Computed values

Q: What does DFT (r2SCAN) give for Zn interstitial in a-GeO2 (charge +2, mean over cells) (remark: a learned potential made the glass)?
A: The Bader atomic charge of Zn at the migration starting point is 1.40 e, the M_tot (initial state of migration) is 0.0 μ_B, the distance between Zn and the closest neighboring atom in the initial configuration for migration is 1.96 Å and the E_strain(IS) of the amorphous host, migration is 1.78 eV.